Computed values

Compound & Space group & Case & experiment & Functional & Remark & Result \\
\hline
RuFeIr$_4$(1 1 0) slab & Pmmm & 8.7 Å film & - & GGA-PBEsol & - & work function φ 5.45 eV \\
Ti$_2$Ru$_3$Ga & P$\bar{3}$m1 & Ge$_{Ga}$, 1 in 6 & - & r²SCAN & - & substitution energy E$_{sub}$ -0.25 eV \\
TiRh$_2$(1 0 0) slab & Cmmm & 7.6 Å film & - & rev-vdW-DF2 & - & work function φ 4.75 eV \\
Rh$_5$PtAl$_6$ & C2/m & Pb$_{Al}$ (next to 6 Al, 2 Pt and 6 Rh), 1 in 18 & - & optB88-vdW & doubtful: it includes the strain energy of another functional's geometry & substitution energy E$_{sub}$ 4.19 eV \\
Li$_3$RhH$_4$ & Cmcm & neutral v$_{H}$ (site 2 of 2), 48-atom cell & - & DD-r2SCANH & - & calculated largest energy gap near the Fermi level 0.794 eV; calculated E$_{LUMO}$ − E$_{HOMO}$ 0.794 eV; total spin magnetic moment of the cell 1 μB \\
InGa$_5$Sb$_6$ & P2 & Sn$_{Sb}$ (next to 3 Ga and 1 In), 1 in 12 & - & GGA-PBEsol & doubtful & substitution energy E$_{sub}$ 0.48 eV \\
Nb$_2$S$_5$ & C2/c & - & - & PET-OMAD-S (machine-learned potential) & - & Debye temperature from elastic constants 300.5 K \\
W$_2$B & I4/mcm & - & - & vdW-DF3-opt2 & - & electronic DOS in a window of about ±0.4 eV centered on the Fermi energy 0.555 states/eV per atom \\
SrHfP$_2$ & R3m & - & - & GGA-PBEsol & - & lowest zone-center optical phonon frequency (negative if imaginary) 95.54 1/cm \\
Ta$_6$RhPt$_5$(0 0 1) slab & Immm & 17.8 Å film & - & r²SCAN & - & surface energy γ 2.75 J m-2 \\
MgZn$_6$O$_7$ & I$\bar{4}$m2 & Fe$_{Zn}$ (site 3 of 3), 8.33% Fe & - & GGA-PBEsol & doubtful: the moment doesn't fit the electron count, so bands are partly filled on this k-mesh & total spin magnetic moment of the cell 4.236 μB; largest atomic spin magnetic moment 3.402 μB \\
Hg$_4$Sn$_2$SiGeAs$_8$ & Amm2 & - & - & r²SCAN & - & formation energy from the elements 0.01 eV/atom \\
HfV$_3$C$_4$ & R$\bar{3}$m & - & - & BLYP & doubtful: it includes the strain energy of another functional's geometry & formation energy from the elements -0.61 eV/atom \\
CdZn$_3$STe$_3$ & Pmm2 & Sb$_{Te}$ (next to 2 Cd and 2 Zn), 1 in 12 & - & LC-ωPBE & doubtful & calculated largest energy gap near the Fermi level 4.711 eV; total spin magnetic moment of the cell 1 μB \\
Ge$_2$PtS$_2$Te$_2$ & C2/m & sheet, 3 layers & - & HSE06+D3 & - & calculated band gap 0.92 eV \\
FeRh$_2$In(1 1 0) slab & Fm$\bar{3}$m & 8.7 Å film & - & GGA-PBEsol & - & total magnetic moment per atom 1.05 μB per atom \\
SrAg2Te2 & C2/c & (010) surface, 8.8 Å film & - & HISS & - & ionization potential 4.49 eV \\
In$_2$Al$_5$Sb$_7$ & I$\bar{4}$m2 & neutral Cu$_{i}$, 28-atom cell, from the pure elements & - & HSE & doubtful: it includes the strain energy of another functional's geometry & E$_{form}$ 1.44 eV \\
TiHg$_2$Cd & P4/mmm & neutral v$_{Cd}$, 32-atom cell, from the pure elements & - & GGA-PBEsol & - & E$_{form}$ 1.03 eV \\
Hf$_2$MoPt & Fm$\bar{3}$m & - & - & revTPSS & - & electronic DOS in a window of about ±0.4 eV centered on the Fermi energy 0.413 states/eV per atom \\
MnFeNi$_{14}$ & P4/mmm & - & - & r2SCAN+rVV10 & - & electronic DOS in a window of about ±0.4 eV centered on the Fermi energy 0.926 states/eV per atom; spin polarization around the Fermi energy -67.96 %; largest atomic spin magnetic moment 3.568 μB \\
alpha-PbO2-type GeO$_2$ & - & - & GeO2 (amorphous): Young's modulus 43 GPa, Poisson's ratio 0.21, transverse speed of sound 2.21 km/s (290 K); GeO2 (rutile structure, P42/mnm): shear modulus 150.8 GPa (298 K, isotropic average); GeO2 (rutile, P42/mnm): longitudinal speed of sound 8.56 km/s (298 K); GeO2 (tetragonal, P42/mnm): Debye temperature 870 K & GGA-PBEsol & - & modulus of rigidity (Hill average) 132.9 GPa; E$_{Hill}$ 336.5 GPa; Poisson's ratio (Hill) 0.266; polycrystalline longitudinal elastic wave velocity v$_l$ 8.155 km s⁻¹; transverse acoustic velocity v$_T$ in polycrystalline form 4.603 km s⁻¹; Debye temperature from elastic constants 726.5 K \\
Mg$_3$HfIn$_4$ & C2/m & Zn$_{In}$, 1 in 16 & - & HSE & - & electronic DOS in a window of about ±0.4 eV centered on the Fermi energy 0.387 states/eV per atom \\
RhGaSe$_3$ & P2$_1$/m & - & - & HSE06+D3 & - & unit-cell edge length a 6.295 Å; b-axis lattice constant 3.738 Å; unit cell dimension c 9.852 Å; crystal density 5.928 g/cm3; ⟨d$_{NN}$⟩ 2.410 Å; lattice angle β of the conventional cell 98.27 ° \\
CaTlSBr & R3m & - & - & r2SCAN+rVV10 & - & average volume per atom 29.1 Å³/atom \\
BaMnGa$_2$Ge & P2/m & Cd$_{Ga}$, 1 in 12 & - & DFT-LDA & doubtful: it includes the strain energy of another functional's geometry & substitution energy E$_{sub}$ 0.60 eV \\
Ga$_5$AlN$_4$As$_2$ & Cm & Sb$_{N}$ (site 2 of 4), 1 in 12 & - & r²SCAN & - & substitution energy E$_{sub}$ 1.49 eV \\
NaLi2AgI4 & I-42m & - & - & SG4 & - & hole conductivity effective mass (directional harmonic mean) 1.024 m₀ \\
ScGa$_2$AlN$_4$ & Amm2 & P$_{N}$ (next to 1 Al, 2 Ga and 1 Sc), 1 in 16 & - & GGA-PBEsol & - & substitution energy E$_{sub}$ 2.44 eV \\
La$_2$RuSi(11$\bar{2}$0) slab & R3m & 10.4 Å film & - & HSE & - & work function φ 3.00 eV \\
Hf$_3$Si$_2$ & P4/mbm & neutral v$_{Hf}$ (6-fold site), 30-atom cell, Hf-rich & - & r²SCAN & - & E$_{form}$ 4.09 eV \\
InBi$_4$Te$_7$ & P$\bar{3}$m1 & - & - & HISS & - & electronic DOS in a window of about ±0.4 eV centered on the Fermi energy 0.189 states/eV per atom \\